{"formula": "*SiBrI → *SiI + *Br on TaSi2(10-12) (Si-terminated)", "xc": "harmonic transition-state theory on RPBE//rev-vdW-DF2", "log10 of the forward rate constant in s⁻¹ (200 °C)": 10.3, "log10 of the forward rate constant in s⁻¹ (300 °C)": 10.7, "log10 of the forward rate constant in s⁻¹ (400 °C)": 11.0, "log10 of the backward rate constant in s⁻¹ (300 °C, per site at unit coverages)": 4.5}
{"formula": "CH3OH on the (10-15) surface of ruthenium", "xc": "RPBE//rev-vdW-DF2", "remark": "the same calculation in rev-vdW-DF2 missed its lab check on binding energies", "harmonic free energy of adsorption at 10 Pa (200 °C) [eV]": 0.77, "harmonic free energy of adsorption at 10 Pa (300 °C) [eV]": 1.01, "harmonic free energy of adsorption at 10 Pa (400 °C) [eV]": 1.24}
{"formula": "aluminum oxide", "case": "lattice O atom given an initial recoil energy, corundum structure, bonded to 4 Al, 190-atom cell at 0 K, kicked along [-0.2 -0.8 1 -0.17], 61° from pointing at a bonded neighbour, on a line that passes 0.9 Å from the Al atom 3.1 Å ahead, one trajectory after a recoil of 24.8 eV", "xc": "r²SCAN molecular dynamics", "distance of the struck atom from its site (at 28.36 fs) [Å]": 2.41, "distance of the struck atom from its site (at 43.68 fs) [Å]": 2.53, "distance of the struck atom from its site (at 61.85 fs) [Å]": 2.69, "distance of the struck atom from its site (at 95.3 fs) [Å]": 2.37, "distance of the struck atom from its site (at 140.3 fs) [Å]": 2.38, "distance of the struck atom from its site (at 207.8 fs) [Å]": 2.68}
{"formula": "[Fe(H2O)6]³⁺(aq) + C3H10N2(aq) ⇌ [Fe(C3H11N2)(OH)(H2O)4]³⁺(aq) + H2O", "case": "ligand, in any protonation state: 1,3-diaminopropane", "xc": "ωB97M-V/SMD//B3LYP-D4 with no outer waters", "remark": "this method missed its lab check; the method's mean absolute error on like measurements is 8.1 log units", "log10 of the binding constant at 25 °C": 19.4, "standard Gibbs energy of reaction at 25 °C [kJ/mol]": -110.5}
{"formula": "polar orthorhombic HfO2 (space group 29) with cation-site Al at 6.25% and compensating O vacancies on 1.56% of the O sublattice", "case": "(001) film at -2% biaxial strain, one quasi-random Hf30Al2O63 cell, single domain, axis 1 the long one and 3 along the polarization as counted from fluorite", "xc": "LDA", "remark": "not checked against measurements", "elastic constant C44 [GPa]": 78, "elastic constant C55 [GPa]": 84, "elastic constant C66 [GPa]": 131}
{"formula": "gaseous NbH⁻", "case": "quartet, anion of: niobium monohydride", "xc": "ωB97M-V//ωB97X-D3(BJ)", "remark": "a ground state's spin is unsure", "electronic energy of the sextet relative to the quartet [eV]": 0.14}
{"formula": "cyclo[CH2CH2CH2CH2CH2CH2CH2CH]* → cyclo[CH2CH2CH2CH2CH2CH2CHCH]* + H* on θ-CuAl2(001) with Al termination", "xc": "harmonic transition-state theory on rev-vdW-DF2", "remark": "this method missed its lab check on barriers", "log10 of the forward rate constant in s⁻¹ (200 °C)": 3.5, "log10 of the forward rate constant in s⁻¹ (300 °C)": 5.2, "log10 of the forward rate constant in s⁻¹ (400 °C)": 6.4, "log10 of the backward rate constant in s⁻¹ (300 °C, per site at unit coverages)": 5.8}
{"formula": "low-density non-crystalline InGaZnO4 (mass density 5.24 g/cm³)", "case": "O atom (bonded to 2 In, 1 Ga and 1 Zn; 3.24 Å from the defect) at an O vacancy (charge 0; the missing O was bonded to 2 In and 1 Ga; nearest metals In at 1.7 Å, In at 1.8 Å, Ga at 2.2 Å, Ga at 2.9 Å and In at 3.4 Å)", "xc": "HSE06 on r²SCAN geometries", "remark": "such values missed their lab check; a learned potential made the glass", "quadrupole coupling C_Q of ¹⁷O [MHz]": -1.88}
{"formula": "dangling bond of Si3≡C• type near the Al2O3/4H-SiC(0001) interface", "case": "1.0 Å into the 4H-SiC from interface 2, the C face, (000-1), of 4H-SiC against Al2O3, total charge +1, reaction: C-H → bare C + H in a nearby bond", "xc": "HISS + transition-state theory with a kT/h prefactor", "remark": "one path at one site in one model; the products have a lower arrangement; the same calculation in HSE06 missed its lab check", "log10 of the zero-point-corrected reverse rate per second (at 125 °C)": -13.1, "log10 of the zero-point-corrected reverse rate per second (at 400 °C)": -2.3}
{"formula": "breaking of the Si-N bond by F⁻(aq) in silicon nitride modeled as the cluster Si(NH2)(OH)2-NH2", "case": "3 further explicit waters, etchant at 1 mol/L, associative path", "xc": "PBE0-D3(BJ)/SMD//B3LYP-D4", "remark": "this method missed its lab check", "Gibbs energy of the fourth transition state relative to the separated reactants (Si-N breaks, 25 °C) [kJ/mol]": 29.7, "Gibbs energy of the product complex relative to the separated reactants (25 °C) [kJ/mol]": -17.8}
{"formula": "the reaction SiH* → H* + Si* on Si-terminated tetragonal WSi2(112)", "xc": "harmonic transition-state theory on rev-vdW-DF2", "remark": "this method missed its lab check on barriers", "log10 of the forward rate constant in s⁻¹ (200 °C)": 10.1, "log10 of the forward rate constant in s⁻¹ (300 °C)": 10.7, "log10 of the forward rate constant in s⁻¹ (400 °C)": 11.0, "log10 of the backward rate constant in s⁻¹ (300 °C, per site at unit coverages)": 6.6}
{"formula": "α-cristobalite SiO2(101) with 4.9 single silanols per nm²", "case": "surface O atom (bonded to Si, and to Si of the adsorbate; level with the adsorbate-free surface's top heavy atom) beside the adsorbed product of the step O-SiMe2(NMe2)* + H → O-SiMe(NMe2)(CH2)* + H2 (earlier: SiMe2(NMe2)2 binds at O-H and loses NMe2 as HNMe2), coverage 0.61 per nm²", "xc": "r²SCAN+rVV10", "remark": "the product may have lower forms", "bond length O-Si [Å]": 1.61, "bond length O-Si (to the adsorbate) [Å]": 1.64}